r²SCAN shifted to the HSE06 gap run on gasparite-(La) (lanthanum orthoarsenate) finished: E_onset (direct absorption, α = 1/μm) = 6.70 eV, calculated onset–gap separation (E_onset − E_gap) = 0.35 eV, E_onset (direct absorption, α = 10/μm) = 6.96 eV, α_direct at λ = 589 nm = 0.00 per μm, ideal solar cell efficiency η (thickness L = 0.5 μm, direct absorption) = 0.0 %
r²SCAN+rVV10 shifted to the HSE06 gap run on C3H9Cl2N5 (P-1) finished: E_onset (direct absorption, α = 1/μm) = 5.04 eV, calculated onset–gap separation (E_onset − E_gap) = 0.04 eV, E_onset (direct absorption, α = 10/μm) = 5.05 eV, α_direct at λ = 589 nm = 0.00 per μm, ideal solar cell efficiency η (thickness L = 0.5 μm, direct absorption) = 0.0 %